First-principles data

An O atom (bonded to 2 Ga and 1 Zn; 1.57 Å from the defect) at interstitial H (charge -1; as a hydroxyl; nearest metals Ga at 2.3 Å, Ga at 2.6 Å, In at 2.9 Å, Ga at 2.9 Å and Zn at 3.0 Å) in InGaZnO4 (amorphous, quench rate = 270 K/ps) was studied in DFT (r2SCAN) (remark: not checked against measurements; a learned potential made the glass; metals trap two of the electrons, and in HSE06 such forms are almost never as stable as charge +1; includes a lasting rearrangement of the glass; without the cell's charged background, about 0.2 eV higher per unit of positive charge; with the core hole its sign may differ), where its initial-state O 1s core-level binding energy shift relative to the O average in the defect-free film equals -0.10 eV and its initial-state O 1s core-level binding energy shift relative to the same atom in the defect-free structure equals -0.66 eV.
Within rev-vdW-DF2//r2SCAN+rVV10, the reaction GeH3* → GeH2* + H* (decomposition of an adsorbed fragment; the group's H moves to a surface Si atom that is three or more bonds from its site, and its Ge atom bonds to a surface Si atom that is two bonds from its site) at the two atoms of one dimer (Si-GeH3 and Si-H) on otherwise clean Si(001)-2×1 (2.36 nm² cell) (remark: not checked against measurements) is found to have a reaction energy for forming the product at the most favorable site found of -0.94 eV.
Ga migration along the Σ5 (310)[001] symmetric tilt grain boundary in fcc Au was studied in DFT-PBEsol (remark: the same calculation in r2SCAN missed its lab check), where its excess energy of Ga on a substitutional site over the most favorable Ga configuration there equals 0.00 eV, its E(Ga_Au + V_Au pair) − E(most stable Ga state there) equals 0.31 eV and its relative stability of the Ga interstitial/interstitialcy (energy above the lowest-energy Ga state there) equals 0.36 eV.
In_6 on bare β-Mo2N-type tetragonal W2N(001) (lowest flat-lying form) was studied in DFT-PBEsol (remark: the surface is metastable, as it has a lower form), where its shortest In-In distance in the cluster equals 3.06 Å, its d_min(N_surf) equals 2.41 Å, its net Bader charge of the cluster equals 0.19 e, its cluster-projected net spin moment, Hirshfeld scheme equals 0.0 Bohr magnetons and its cluster/support interaction energy with the isolated cluster kept at its adsorbed geometry (positive for attraction) equals 12.13 eV.
the SnS-type GeSe monolayer (at +2% biaxial strain, uniform polarization reversal at fixed lattice, s is the path length over all atoms) was studied in r2SCAN+rVV10 (remark: not checked against measurements), where its total energy at path coordinate s = 0.2 Å referenced to the starting point equals 69.9 meV per 4-atom cell, its total energy at path coordinate s = 0.45 Å referenced to the starting point equals 315.9 meV per 4-atom cell, its total energy at path coordinate s = 0.68 Å referenced to the starting point equals 435.3 meV per 4-atom cell, its total energy at path coordinate s = 1.06 Å referenced to the starting point equals 247.1 meV per 4-atom cell and its total energy at path coordinate s = 1.31 Å referenced to the starting point equals 217.4 meV per 4-atom cell.
the reaction Al(CH3CH(CH2)CH3)2(CH2CHCH2)* → Al(CH3CH(CH2)CH3)2* + CH2CHCH2* on Al/Ni-terminated NiAl(110) was studied in harmonic transition-state theory on r2SCAN+rVV10//rev-vdW-DF2 (remark: the same calculation in rev-vdW-DF2 missed its lab check on barriers), where its log₁₀ of the forward rate constant kf (s⁻¹) at 200 °C equals 10.7, its log₁₀ of the forward rate constant kf (s⁻¹) at 300 °C equals 11.0, its log₁₀ of the forward rate constant kf (s⁻¹) at 400 °C equals 11.2, its log10 of the site-normalized backward rate constant in s⁻¹ at unit coverages, 300 °C equals 7.7 and its log10 of the reactive uptake coefficient per gas-surface collision at T = 300 °C equals 0.0.
the elementary step PH2* + * → PH* + H* on RuAl(100) with Al termination was studied in optB88-vdW//rev-vdW-DF2 (remark: not checked against measurements), where its ΔrE for separately adsorbed species equals 0.04 eV.
Within ωB97X-D3(BJ), gaseous InBr2⁻ (singlet, anion of: indium dibromide) is found to have a r(In-Br) (center to ligand) of 2.678 Å and a Br–In–Br valence angle of 98 °.
a free-standing (101) film of 2 cation layers cut from anatase (I41/amd) TiO2 (bare) was studied in PBEsol on r2SCAN+rVV10 geometries (remark: not checked against measurements), where its E_surf (mean of both faces) equals 0.52 J/m² and its absolute electrostatic potential energy difference between the vacuum regions on either side of the slab equals 0.00 eV.
Within ωB97X-D3(BJ), gaseous Fe(OH)⁺ (quintet, cation of: hydroxoiron) is found to have a distance between the iron and oxygen atoms of 1.701 Å.
A Cl atom (bonded to 3 Hf of the surface) of the adsorbed product of the step HfCl3* → HfCl2* + Cl* (earlier: HfCl4 dissociates at its bond to Cl) on clean monoclinic HfO2(-111) surface (coverage 0.76 per nm²) was studied in r2SCAN ΔSCF on r2SCAN+rVV10 geometries (remark: its lab check passed, but had no case like this; the product may have lower forms), where its Cl 2p3/2 core-level binding energy (CLBE, from the surface's pre-adsorption vacuum level, aligned to one measured peak) equals 203.78 eV.
the gas-phase bond fission of ScCl2I yielding ScClI + Cl was studied in ωB97M-V//ωB97X-D3(BJ) (remark: not checked against measurements; unsure, as CCSD(T) disagrees), where its bond dissociation energy at 0 K equals 4.98 eV.
Within optB88-vdW//rev-vdW-DF2, the reaction Rh(EtCp)(cod)* → Rh(cod)* + (EtCp)* on Rh(211) (cod: 1,5-cyclooctadiene) (remark: the same calculation in rev-vdW-DF2 missed its lab check; the barrier may be far too high, as the path may not begin at the reactant's lowest pose) is found to have an activation energy from the adsorbed reactant of 0.47 eV and an Ea,app (from the gas-phase reactant) of -2.70 eV.
Within r2SCAN+rVV10, the reaction Si-O + H2 → Si-H + H-O of one molecule with one Si-O bond in SiO2 glass with six Si atoms per OH group (represented by Si36O75H6) (at one 1.61 Å bond picked as typical, with the attacked Si bonded to 4 O, and the leaving O to 2 Si at an angle of 157° to the bond) (remark: barely checked against measurements; the glass is a bond-switching model; probably about 0.2 eV too low, to judge by coupled cluster on molecules) is found to have a ΔE‡ (relative to the separated gas molecule and glass) of 2.65 eV and a reaction barrier measured from the molecule's most stable state beside the bond of 2.24 eV.
the elementary step BHOC(CH3)(CHC(CH3)(O))(ads) → acac(ads) + BH(ads) on the Ni(111) surface (acac: acetylacetonate) was studied in harmonic transition-state theory on rev-vdW-DF2 (remark: this method missed its lab check on barriers), where its log₁₀ of the forward rate constant kf (s⁻¹) at 200 °C equals 0.8, its log₁₀ of the forward rate constant kf (s⁻¹) at 300 °C equals 3.0, its log₁₀ of the forward rate constant kf (s⁻¹) at 400 °C equals 4.6 and its log10 of the site-normalized backward rate constant in s⁻¹ at unit coverages, 300 °C equals 7.9.
ion-pair production in the gas phase (e + V(SH)4 → V(SH)3⁺ + SH⁻ + e) was studied in r2SCAN-D4//ωB97X-D3(BJ) (remark: not checked against measurements), where its thermodynamic threshold (T = 0 K) equals 8.62 eV.
Within DFT (r2SCAN), O vacancy in amorphous In–Ga–Zn–O with a cation ratio In:Ga:Zn of 4:2:3 (mean over O sites bonded to 2 In + 1 Ga + 1 Zn) (remark: a learned potential made the glass; not checked against measurements) is found to have an energy offset from the mean O site, q = +2 of -0.12 eV.
SrTiO3 in the perovskite structure with 1 La and 1 Al substituting for Sr and Ti, respectively, per 4 f.u. (lowest arrangement found, (111) film clamped to the lattice of SrRuO3, space group P1, pseudocubic axes a ≤ b ≤ c, single domain at 0 K and fixed strain) was studied in r2SCAN+rVV10 with PBEsol's Born charges and ε∞ (remark: this method missed its lab check; functionals disagree on how polar it is; for one orientation of the dopants; the cell is polar, so this may be a frozen ferroelectric's response; omits the quantum motion that keeps real SrTiO3 non-polar), where its ΔD/(ε0 ΔE) normal to the film between E = ±1 MV/cm equals 115, its through-thickness polarization induced by a 1 MV/cm field (polarity with the weaker response) equals 8.05 μC cm⁻² and its stored energy density at an out-of-plane field of 1 MV/cm in the stiffer direction equals 3.68 J/cm³.
Within harmonic transition-state theory on optB88-vdW//rev-vdW-DF2, the reaction RuCl2(CO)3* + SiI3* → RuCl(CO)3* + SiClI3* on Ru/Si-terminated CsCl-type RuSi(110) (remark: the same calculation in rev-vdW-DF2 missed its lab check on barriers; further bonds break past the saddle) is found to have a log10 of the site-normalized forward rate constant in s⁻¹ at unit coverages, 200 °C of 2.4, a log10 of the site-normalized forward rate constant in s⁻¹ at unit coverages, 300 °C of 4.4, a log10 of the site-normalized forward rate constant in s⁻¹ at unit coverages, 400 °C of 5.7 and a log10 of the site-normalized backward rate constant in s⁻¹ at unit coverages, 300 °C of 13.1.
the reaction SiBrI2* → SiBrI* + I* on Si-terminated tetragonal MoSi2(112) was studied in r2SCAN+rVV10//rev-vdW-DF2 (remark: not checked against measurements), where its ΔrE for separately adsorbed species equals -0.53 eV.
Si–N bond cleavage in Si(NH2)2F-NHSiH3 (a silicon nitride cluster model) by HF2⁻ with NH4⁺ in aqueous solution (3 further explicit waters, etchant at 1 mol/L, its parts already together, an alternative to the lowest path found, associative path) was studied in PBE0-D3(BJ)/SMD//B3LYP-D4 (remark: this method missed its lab check; ωB97M-V's Si-N barriers are far below those from measured etch rates), where its free energy of activation ΔG_act (25 °C, max. rise from reactants or any prior minimum) equals 42.0 kJ mol⁻¹.
Within DFT (r2SCAN), heavily S-doped GaN (P6₃mc) at a doping level of 9.2×10²⁰ cm⁻³ (2.08% of N replaced) (periodic array of neutral dopants, at the undoped r2SCAN lattice, no spin-orbit coupling) (remark: not checked against measurements) is found to have a cell volume times rms matrix element of the dopant potential between conduction states separated by 0.61 Å⁻¹ and lying 1.21 eV from the band edge of 35 eV Å³.
Within r2SCAN ΔSCF on HSE06 geometries, an O atom (bonded to 1 Si at 1.66 Å and 2 Al at 1.90 to 1.92 Å; 2.4 Å from the defect's centre; 0.2 Å into the amorphous SiO2 from the interface) at an O vacancy (charge 0; 1.2 Å into the amorphous Al2O3 from the interface) in a stack of a-Al2O3 on a-SiO2 (remark: atoms' shifts narrowly missed their lab check; one small model of the interface; includes this model's interface dipole) is found to have an O 1s chemical shift from the average binding energy in the bulk-like region of the amorphous Al2O3 in the absence of the defect of 0.31 eV.
one Hf atom filling a single Ir vacancy 2.3 Å beneath the Al/Ir-terminated (110) facet of IrAl was studied in rev-vdW-DF2, where its vertical position of Hf above the clean surface's outermost atoms equals -1.90 Å, its off-center displacement of Hf equals 0.44 Å, its Hf–Ir NN distance equals 2.60 Å, its Hf–Al NN distance equals 2.79 Å, its AIM atomic charge q_Hf equals 1.34 e and its greatest distance moved by a host atom equals 0.49 Å.
orthorhombic CaSi (calcium monosilicide) in Cmcm (0.2 at.% excess Ca) was studied in PBEsol + transition-state theory with r2SCAN vibrations (remark: the same calculation in r2SCAN missed its lab check on diffusion in compounds; a lower path may exist), where its activation energy for net-transport (non-tracer) diffusion of whole formula units along the c axis at 300 °C equals 1.68 eV, its base-10 logarithm of the formula-unit diffusion coefficient for net, non-tracer transport parallel to c, in cm²/s, at 100 °C equals -26.3, its base-10 logarithm of the formula-unit diffusion coefficient for net, non-tracer transport parallel to c, in cm²/s, at 300 °C equals -18.3 and its base-10 logarithm of the formula-unit diffusion coefficient for net, non-tracer transport parallel to c, in cm²/s, at 400 °C equals -16.1.
Within CCSD(T)//ωB97X-D3(BJ), the gas-phase ion-pair formation e⁻ + SnMe3Cl → SnMe3⁺ + Cl⁻ + e⁻ (remark: not checked against measurements) is found to have a thermodynamic threshold (T = 0 K) of 7.11 eV.
Within r2SCAN+rVV10, polar orthorhombic (Pca21) Hf0.5Zr0.5O2 with Sm on 18.8% of the cation sites and compensating vacancies on 4.69% of the O sites (stress-free, one quasi-random Hf13Zr13Sm6O61 cell, single domain, axis 1 the long one and 3 along the polarization as counted from fluorite) (remark: not checked against measurements; the polar phase is strongly distorted; a more distorted form of the stress-free polar phase is lower) is found to have a d33 piezoelectric coefficient of -2.3 pm/V, a d31 piezoelectric coefficient of 4.4 pm/V, a d32 piezoelectric coefficient of -2.0 pm/V, a d15 piezoelectric coefficient of 1.6 pm/V, a d24 piezoelectric coefficient of 12.1 pm/V and a thin-film piezoelectric coefficient d33,f along c, substrate-clamped of -1.70 pm/V.
Within ωB97M-V/C-PCM//B3LYP-D4, the aqueous reaction Si(NH2)2(OH)-NHSiH3 + HF + CH3COOH (Si–N cleavage, silicon nitride cluster model) (3 further explicit waters, etchant at 1 mol/L, its parts already together, associative path) (remark: this method missed its lab check) is found to have a ΔG(isolated reactants → TS4 with 2 H transfers) at 25 °C of 15.9 kJ mol⁻¹, a ΔG_IM4 relative to the sum of the isolated reactants (adduct, T = 25 °C) of -62.2 kJ mol⁻¹, a free energy of TS5 (Si-N bond breaking) at 25 °C with respect to the separated reactants of -48.0 kJ mol⁻¹ and a ΔG(separated reactants → product complex) at 25 °C of -82.5 kJ mol⁻¹.
Within HSE06-D3(BJ)//r2SCAN+rVV10, MoO2Br2 adsorbed on a full inhibitor layer of acetic acid (bound by AcOH + OH* → C2H3O2* + H2O; 3.4 per nm²) on amorphous SiO2 surface with an OH density of 4.1 nm⁻² (1.45 nm² cell) (remark: not checked against measurements; one patch of a glass that a learned potential made; the slab has a lower form) is found to have an energy of molecular adsorption, with negative values meaning bound of -0.93 eV.
RuH(PF2)2/Ru(0001) was studied in r2SCAN+rVV10//rev-vdW-DF2 (remark: the same calculation in rev-vdW-DF2 missed its lab check; some starts fell apart, so it may be short-lived), where its formation energy relative to Ru(s), HF(g), PH3(g) and H2(g) equals -5.50 eV.
Interstitial C in wurtzite AlN in P63mc (net spin 0 μB at charge +2 and 1 μB at charge +1, in a metastable form at charge +2) was studied in hybrid DFT (HSE06), where its (+/2+) defect level above the top of the valence band equals 2.11 eV and its (+/2+) defect level below the bottom of the conduction band equals 3.49 eV.
gaseous Mo(acac)2⁻ (quartet, rearranged, anion of: bis(acetylacetonato)molybdenum) was studied in B2GP-PLYP-D3(BJ)//ωB97X-D3(BJ) (remark: the doublet is spin-contaminated, so the true gap may differ much; a ground state's spin is unsure), where its doublet-state electronic energy with respect to the quartet state equals 0.04 eV.